DFT results

transition-state theory on HSE06-D3(BJ)//r2SCAN+rVV10 with a CCSD(T) cluster correction run on OH-functionalized amorphous SiO2 at 4.1 OH/nm², etch step (*O)2Si(OH)2 + H2O(g) → (*O)Si(OH)3 + *OH (H2O breaking the Si-O back bond; once the site has reacted with 1 H2O), Si center with Si-O distances of 1.61, 1.63, 1.63 and 1.63 Å before reaction, 1.63 Å bond cleaved, 1.45 nm² simulation cell (remark: r2SCAN+rVV10 missed its lab check on barriers; one patch of a glass that a learned potential made; one site of one small amorphous model; the surface is metastable, as it has a lower form) finished: log10 of the forward rate per vacant site (s⁻¹) from the gas at a reactant partial pressure of 1 Torr and 250 °C = -9.4, log10 of the forward rate per vacant site (s⁻¹) from the gas at a reactant partial pressure of 1 Torr and 600 °C = -5.0, log10(k/s⁻¹) for barrier crossing from the adsorbed state at 25 °C = -17.7, log10(k/s⁻¹) for barrier crossing from the adsorbed state at 250 °C = -5.0, log10(k/s⁻¹) for barrier crossing from the adsorbed state at 600 °C = 1.7
transition-state theory on RPBE//r2SCAN+rVV10 run on (110) face of silicon capped with hydrogen atoms, reaction PH3(g) + H* → PH2* + H2(g) (exchange with a surface group; the two bonds swap partners) at a surface Si atom, surface supercell of 1.25 nm² (remark: not checked against measurements) finished: log10 of the rate in s⁻¹ per unoccupied site for gas-phase reactant at 1 Torr crossing the barrier at 400 °C = -15.0, log10 of the rate in s⁻¹ per unoccupied site for gas-phase reactant at 1 Torr crossing the barrier at 600 °C = -10.8, log10 of the rate in s⁻¹ per unoccupied site for gas-phase reactant at 1 Torr crossing the barrier at 800 °C = -8.1, log10 of the rate in s⁻¹ per unoccupied site for gas-phase reactant at 1 Torr crossing the barrier at 1000 °C = -6.2